Simulation summary

(111) surface of silicon with every outermost atom terminated by a single hydrogen atom, etch step (*Si)GeH2Cl + HCl(g) → *SiH + GeH2Cl2(g) (HCl breaking the last Ge-Si back bond), supercell cross-section 1.15 nm² / RPBE//r2SCAN+rVV10 (remark: r2SCAN+rVV10 missed its lab check on barriers) / activation energy from the adsorbed state: 2.00 eV / barrier height relative to the separated reactants: 1.99 eV / reverse activation energy relative to the adsorbed products: 2.32 eV
clean GaN(0001)-2×2 with Ga adatoms, band of the antisymmetric stretch of H bonded to two Ga (mixed with the symmetric stretch of H bonded to two Ga; one mode per cell) at the reacting site after the step H2O(g) → OH* + H* (at an adatom and the nearest rest atom (bare Ga and bare Ga)), supercell cross-section 1.0 nm² / DFT-PBEsol (remark: the product may have lower forms) / band position (harmonic approximation): 1344 cm^-1